Calculated properties

N2H8S (space group Fm-3m) | HSE | theoretical band gap: 4.53 eV
pyroxene CoSrGe2O6 | r2SCAN+U | elastic constant C11: 183 GPa | elastic constant C12: 82.0 GPa | elastic constant C13: 76.0 GPa | elastic constant C22: 154 GPa | elastic constant C23: 72.4 GPa | elastic constant C33: 196 GPa
Ni4BP (space group C2/c) | r²SCAN | unscreened Drude plasma energy: 4.10 eV | smallest principal value of unscreened ħω_p: 3.82 eV | lowest plasmon energy ħω_pl: 20.82 eV | localized surface plasmon resonance quality factor −ε_1/ε_2 at 633 nm: 0.12 | solar absorptance of an opaque sample: 43 % | fraction of daylight transmitted by a 10-nm-thick film: 27 %
BiHgSb (space group P21/m) | r2SCAN+rVV10 | Bader volume averaged over Hg sites: 34.8 Å3 | Bader volume averaged over Bi sites: 34.4 Å3 | Bader volume averaged over Sb sites: 32.1 Å3
Sn2Sr2As2P (space group C2/m) | r2SCAN+rVV10 | reflection dip wavelength λ_dip: 670 nm | reflectivity at the dip: 34 %
Al3Ru4Zr (space group P4/mmm) | r²SCAN | theoretical band gap: 0.00 eV
Y2SiBr2 (space group P-3m1) | r2SCAN+rVV10 | formation energy relative to the convex hull: 0.0 meV/atom | energy of cohesion: 4.90 eV per atom | density ρ: 4.24 g/cc
La6N3SeS2 (space group C2/m) | r²SCAN | volume-normalized absorption cross section of a small nanosphere in water (400–700 nm): 7.9 μm²/μm³ | volume-normalized absorption cross section of a small nanosphere in water (700–1350 nm): 27 μm²/μm³